Calculated properties

r2SCAN gives NaLaW₂O₈ (sodium lanthanum tungsten oxide) (space group #82) a me* (∥ ab) of 2.1 m0 and an electron effective mass along c of 3.2 m0.